r2SCAN-D4//ωB97X-D3(BJ) predicts that the In(C<sub>2</sub>H<sub>5</sub>)<sub>3</sub>···Zn(C<sub>2</sub>H<sub>5</sub>)(CH<sub>3</sub>) product complex formed by gas-phase ligand exchange between In(C<sub>2</sub>H<sub>5</sub>)<sub>2</sub>(CH<sub>3</sub>) and Zn(C<sub>2</sub>H<sub>5</sub>)<sub>2</sub> (singlet) (remark: not checked against measurements) has an enthalpy at 298 K relative to the separated reactants of -36.3 kJ/mol.
r2SCAN on r2SCAN+rVV10 geometries predicts that an Al atom (in C2H6Al; bonded to 2 C, and to 2 Si of the surface) of reacted AlMe3 (split into C2H6Al (on Si) and CH3 (on Si)) on clean silicon (111) surface with its 2×2 adatom–rest-atom reconstruction (coverage 0.65 per nm²) (remark: the real surface's full reconstruction is left out; other products may be lower) has a Bader charge of Al (ground state) of 2.10 e, a Bader charge of Al (with the core hole, counting its charge) of 1.42 e and an adsorbate's gain of Bader electrons with the core hole (which overstates the charge transfer) of 1.21.
HSE06-D3//r2SCAN+rVV10 gives O<sub>2</sub> on the bare GaSb(110) surface (coverage 0.63 per nm², intact) (remark: the same calculation in r2SCAN+rVV10 missed its lab check; a bond of the surface opens) an adsorption energy (negative if bound) of -1.04 eV.
ωB97M-V//r2SCAN+rVV10 gives the reaction Mg(C5H5)2(g) + H* → MgC5H5* + C5H6(g) (exchange with a surface group; the molecule's C atom bonds to the surface group's H atom, and the rest of the molecule stays on the surface) at a surface P atom on H-passivated GaP(001) with a 2×2 reconstruction (one H on each dimer, 1.18 nm² cell) (remark: not checked against measurements) a reaction energy (from the separated reactants to the adsorbed products, before desorption) of -0.16 eV and a desorption energy of the gaseous product of 0.30 eV.
a mean-field microkinetic model on r2SCAN+rVV10//rev-vdW-DF2 (worse than guessing on published processes) predicts that MoO<sub>2</sub>Br<sub>2</sub>/SiH<sub>4</sub>/H<sub>2</sub> thermal ALD of MoSi<sub>2</sub> on Mo/Si-terminated tetragonal MoSi<sub>2</sub>(110) (doses: 10 Pa for 2 s then 100 Pa for 10 s then 100 Pa for 10 s, with 5 s purges) (remark: this model missed its lab check; some by-products' volatility is assumed; no growth of MoSi2, with solid SiO2 favoured; that may be false, as this functional puts deposition too far uphill; a gap in growth may be false, as a full layer can jam in the model; the cycles swing, perhaps falsely, and their mean is taken) has a net Mo growth per cycle (400 °C) of 0.041 atoms/nm² and a net Si growth per cycle (400 °C) of 0.082 atoms/nm².
HSE predicts that B on Si's site with added H near the interface of SiO2 on Si(001) (model 2) (2.8 Å into the Si from interface 1) (remark: one site in one model; includes a wider rearrangement of the stack; not checked against measurements) has a binding energy (positive if bound) relative to interstitial H 7.0 Å into the Si (Fermi level at the VBM of Si) of 1.09 eV, a binding energy (positive if bound) relative to interstitial H 7.0 Å into the Si (Fermi level at mid-gap of Si) of 1.09 eV and a binding energy (positive if bound) relative to interstitial H 7.0 Å into the Si (Fermi level at the CBM of Si) of 0.51 eV.
rev-vdW-DF2 gives C_Te adjacent to V_Te in the same Te plane, free-standing 2H-MoTe<sub>2</sub> single layer (remark: not checked against measurements) a formation energy when neutral (from graphite and solid Te) of 4.70 eV.
r²SCAN predicts that Eu-doped polar orthorhombic HfO<sub>2</sub> (Pca2₁) with Eu on 18.8% of cation sites and charge-compensating vacancies on 4.69% of O sites (stress-free, one quasi-random Hf26Eu6O61 cell) (remark: not checked against measurements; the polar phase is strongly distorted; a more distorted form of the stress-free polar phase is lower) has a mean optical permittivity of 4.55.
r2SCAN-D4//ωB97X-D3(BJ) gives the product complex of the gas-phase abstraction Cu(P(CH3)3)Cp + O → Cu(P(CH2)(CH3)2)Cp + OH (triplet) (remark: not checked against measurements) an enthalpy at 298 K relative to the separated reactants of -211.0 kJ/mol.
r2SCAN molecular dynamics predicts that one impact of a neutral 5 eV O atom on reconstructed bare β-Si<sub>3</sub>N<sub>4</sub>(0001) (incident along the normal, on a line that passes 1.78 Å from N 0.8 Å below the top and 0.46 Å from Si 1.9 Å below the top, slab at 0 K, depths below the host's highest atom, negative above it) (remark: the total energy wasn't well conserved; one trajectory, not a mean) has a kinetic energy of the projectile (at 54.7 fs) of 1.72 eV, a kinetic energy of the projectile (at 68.2 fs) of 1.88 eV, a kinetic energy of the projectile (at 82.1 fs) of 1.30 eV, a kinetic energy of the projectile (at 103.3 fs) of 0.86 eV, a kinetic energy of the projectile (at 165 fs) of 0.07 eV and a kinetic energy of the projectile (at 207.1 fs) of 0.02 eV.
HSE predicts that a defect pair of a substitutional Sn impurity at the In site and the In vacancy in zincblende indium(III) phosphide (in its lowest form at each charge) has a change in formation energy at a hydrostatic volume change of -1.5% (charge -1, Fermi level at the valence band top) of -116 meV, a change in formation energy at a hydrostatic volume change of +1.5% (charge -1, Fermi level at the valence band top) of 89 meV, a change in formation energy at -2% biaxial strain in the (001) plane in the most favourable orientation (charge -1, Fermi level at the valence band top) of -276 meV, a change in formation energy at +2% biaxial strain in the (001) plane in the most favourable orientation (charge -1, Fermi level at the valence band top) of -75 meV, a change in formation energy at -1% strain under uniaxial stress along [110] in the most favourable orientation (charge -1, Fermi level at the valence band top) of -107 meV and a change in formation energy at +1% strain under uniaxial stress along [110] in the most favourable orientation (charge -1, Fermi level at the valence band top) of -16 meV.
harmonic transition-state theory on RPBE//rev-vdW-DF2 predicts that decomposition of adsorbed SiH(CH<sub>3</sub>)<sub>3</sub> to adsorbed SiH(CH<sub>3</sub>)<sub>2</sub> and adsorbed CH<sub>3</sub> on Mo(110) with 5.3 preadsorbed Br atoms per nm² (1.12 nm² cell) (remark: the layer rearranges into a higher form than its reference, and a lower one may exist; any barrier to entering the layer is left out; only an estimate, as no saddle converged; may be too fast, as any rise to the separated fragments isn't counted) has a log10 of the reaction probability per collision from the gas (300 °C, if the layer doesn't block it) of -22.9.